Computed values

* CaAu2Zn5 (Immm): r²SCAN 400–700 nm absorption cross section per volume of a sphere in water in the small-particle limit 16 μm²/μm³, 700–1350 nm absorption cross section per volume of a sphere in water in the small-particle limit 3.1 μm²/μm³
* LiPd$_{2}$Pb (Fm$\bar{3}$m): r²SCAN 400–700 nm absorption cross section per volume of a sphere in water in the small-particle limit 35 μm²/μm³, 700–1350 nm absorption cross section per volume of a sphere in water in the small-particle limit 3.5 μm²/μm³
* HfTa2Mo (Immm): r²SCAN 400–700 nm absorption cross section per volume of a sphere in water in the small-particle limit 13 μm²/μm³, 700–1350 nm absorption cross section per volume of a sphere in water in the small-particle limit 5.3 μm²/μm³
* La$_{6}$AsSe$_{5}$ (C2/m): r2SCAN+rVV10 400–700 nm absorption cross section per volume of a sphere in water in the small-particle limit 19 μm²/μm³, 700–1350 nm absorption cross section per volume of a sphere in water in the small-particle limit 28 μm²/μm³
* Pd$_{5}$PtIn$_{2}$ (Pbam): r²SCAN 400–700 nm absorption cross section per volume of a sphere in water in the small-particle limit 15 μm²/μm³, 700–1350 nm absorption cross section per volume of a sphere in water in the small-particle limit 4.5 μm²/μm³
* Sc$_{4}$Rh$_{7}$Si$_{6}$ (Im$\bar{3}$m): r²SCAN 400–700 nm absorption cross section per volume of a sphere in water in the small-particle limit 11 μm²/μm³, 700–1350 nm absorption cross section per volume of a sphere in water in the small-particle limit 3.5 μm²/μm³
* AuZnSn2 (R3m): r²SCAN 400–700 nm absorption cross section per volume of a sphere in water in the small-particle limit 8.6 μm²/μm³, 700–1350 nm absorption cross section per volume of a sphere in water in the small-particle limit 2.9 μm²/μm³
* La2Ru2Al (Cmce): r²SCAN 400–700 nm absorption cross section per volume of a sphere in water in the small-particle limit 12 μm²/μm³, 700–1350 nm absorption cross section per volume of a sphere in water in the small-particle limit 3.7 μm²/μm³
* SrRh$_{2}$SnBi (P4/nmm): r²SCAN 400–700 nm absorption cross section per volume of a sphere in water in the small-particle limit 30 μm²/μm³, 700–1350 nm absorption cross section per volume of a sphere in water in the small-particle limit 6.8 μm²/μm³
* Ca$_{2}$NiIrSn$_{4}$ (Amm2): r²SCAN 400–700 nm absorption cross section per volume of a sphere in water in the small-particle limit 16 μm²/μm³, 700–1350 nm absorption cross section per volume of a sphere in water in the small-particle limit 6.8 μm²/μm³
* BaSrBi (F$\bar{4}$3m): r2SCAN+rVV10 400–700 nm absorption cross section per volume of a sphere in water in the small-particle limit 7.3 μm²/μm³, 700–1350 nm absorption cross section per volume of a sphere in water in the small-particle limit 7.3 μm²/μm³
* MgNi$_{2}$Sn (P6$_{3}$/mmc): r²SCAN 400–700 nm absorption cross section per volume of a sphere in water in the small-particle limit 20 μm²/μm³, 700–1350 nm absorption cross section per volume of a sphere in water in the small-particle limit 7.4 μm²/μm³
* Mg5Ga2Sn (I4/mcm): r²SCAN 400–700 nm absorption cross section per volume of a sphere in water in the small-particle limit 10 μm²/μm³, 700–1350 nm absorption cross section per volume of a sphere in water in the small-particle limit 3.4 μm²/μm³
* Ta$_{4}$CrRu$_{3}$ (P4/mmm): r²SCAN 400–700 nm absorption cross section per volume of a sphere in water in the small-particle limit 9.1 μm²/μm³, 700–1350 nm absorption cross section per volume of a sphere in water in the small-particle limit 4.4 μm²/μm³
* Ca$_{3}$Cu$_{4}$Ga$_{2}$ (C2/m): r²SCAN 400–700 nm absorption cross section per volume of a sphere in water in the small-particle limit 27 μm²/μm³, 700–1350 nm absorption cross section per volume of a sphere in water in the small-particle limit 5.1 μm²/μm³
* Zr$_{3}$TaNi$_{2}$ (Fmm2): r²SCAN 400–700 nm absorption cross section per volume of a sphere in water in the small-particle limit 15 μm²/μm³, 700–1350 nm absorption cross section per volume of a sphere in water in the small-particle limit 3.5 μm²/μm³
* ScPd$_{5}$Zn$_{2}$ (I4/mmm): r²SCAN 400–700 nm absorption cross section per volume of a sphere in water in the small-particle limit 12 μm²/μm³, 700–1350 nm absorption cross section per volume of a sphere in water in the small-particle limit 5.5 μm²/μm³
* BaAg$_{4}$Si$_{2}$ (Cmmm): r²SCAN 400–700 nm absorption cross section per volume of a sphere in water in the small-particle limit 22 μm²/μm³, 700–1350 nm absorption cross section per volume of a sphere in water in the small-particle limit 9.0 μm²/μm³
* Hf5Cu3 (P4/mmm): r²SCAN 400–700 nm absorption cross section per volume of a sphere in water in the small-particle limit 14 μm²/μm³, 700–1350 nm absorption cross section per volume of a sphere in water in the small-particle limit 5.8 μm²/μm³
* YHf (P$\bar{6}$m2): r²SCAN 400–700 nm absorption cross section per volume of a sphere in water in the small-particle limit 14 μm²/μm³, 700–1350 nm absorption cross section per volume of a sphere in water in the small-particle limit 5.5 μm²/μm³
* SrIr$_{2}$In$_{3}$ (Cmcm): r²SCAN 400–700 nm absorption cross section per volume of a sphere in water in the small-particle limit 22 μm²/μm³, 700–1350 nm absorption cross section per volume of a sphere in water in the small-particle limit 7.4 μm²/μm³
* LuPdSn (P-62m): r²SCAN 400–700 nm absorption cross section per volume of a sphere in water in the small-particle limit 15 μm²/μm³, 700–1350 nm absorption cross section per volume of a sphere in water in the small-particle limit 3.0 μm²/μm³
* Ti$_{2}$CN (P4/mmm): r²SCAN 400–700 nm absorption cross section per volume of a sphere in water in the small-particle limit 15 μm²/μm³, 700–1350 nm absorption cross section per volume of a sphere in water in the small-particle limit 12 μm²/μm³
* Mg$_{3}$Cu$_{5}$ (P4/mmm): r²SCAN 400–700 nm absorption cross section per volume of a sphere in water in the small-particle limit 23 μm²/μm³, 700–1350 nm absorption cross section per volume of a sphere in water in the small-particle limit 1.4 μm²/μm³